Computed values

Ga4AlP5 in R3m by PET-MAD-S 1.6+D3(BJ) (machine-learned potential) -> formation energy -0.6 eV/atom
NiCu5 in C2/m, (100) surface, 6.1 Å film by r2SCAN meta-GGA -> surface energy σ 1.7 J/m2
SnGeSe4, freestanding sheet by HSE03 -> EA 5.4 eV
cubic BaSnO3, neutral Sn vacancy, 35-atom cell by DFT (PBEsol) -> mean radial displacement of the defect's first coordination shell (positive outward) 0.119 angstrom, greatest distance moved by any host atom 0.202 angstrom
w-BN in P63mc, (10-10) surface, 11.0 Å film by revPBE -> ionization potential (IP) 6.3 eV
α-LiBi, substitutional Ge on the Bi site, 1 in 16 by r2SCAN meta-GGA -> DOS within ~0.4 eV of E_F 0.337 states/eV per atom
Ba2S3 in I41md, (110) surface, 8.3 Å film by DFT (PBEsol) -> surface energy σ 0.4 J/m2
KNa3 in Fm-3m by DFT (PBE) -> DOS within ~0.4 eV of E_F 0.537 states/eV per atom, free-carrier plasma energy averaged over all directions 4.428 eV, bulk resistivity × MFP, directional mean 19.96 10⁻¹⁶ Ω m², mixing energy relative to Na and K in the Im-3m structure 22.97 meV/atom
Cd2HgSeTe2 in P3m1, (11-20) surface, 9.0 Å film by r2SCAN meta-GGA -> ionization potential (IP) 5.5 eV
Sr2FeCoO6 in Fm-3m, neutral antisite Co on the Fe sublattice, 40-atom cell by DFT-LDA -> DOS within ~0.4 eV of E_F 0.445 states/eV per atom, DOS spin polarization near E_F -59.41 %, total spin magnetic moment of the cell 22.32 μB, max. atomic spin moment m_s 2.442 μB
Ga6Se3Te2S, neutral antisite Te on the Se sublattice (site 1 of 2) in a sheet, 36-atom cell by PBE+D3(BJ) (remark: doubtful) -> EA 3.7 eV
Mn3Ir in P63/mmc by MACE-MPA-0 (machine-learned potential) -> formation energy -0.2 eV/atom
Pt5HgP in P4/mmm, substitutional Au on the Pt site (12-fold site), 1 in 20 by WC (remark: doubtful: it includes the strain energy of another functional's geometry) -> substitution energy 0.0 eV
FeCo2Ni in P4/mmm by DFT-LDA -> DOS within ~0.2 eV of E_F 1.206 states/eV per atom, mean Fermi velocity ⟨v_F⟩ 2.745 10⁵ m/s, DOS spin polarization near E_F -55.61 %, max. atomic spin moment m_s 2.330 μB
CoNi2Si6 in Immm, (100) surface, 7.6 Å film by r2SCAN meta-GGA (remark: doubtful) -> DOS within ~0.2 eV of E_F 0.233 states/eV per atom
Sr2AsH in P4/mmm, substitutional Te on the As site, under -1% of biaxial strain in the (001) plane (on the ordered crystal's own axes), 1 in 8 by DFT (PBE) -> a-axis length 5.045 angstrom, c-axis lattice parameter 4.153 angstrom, average bond length at the dopant site (8 nearest neighbors) 3.397 angstrom, per-atom volume change ΔV/V_0 0.626 %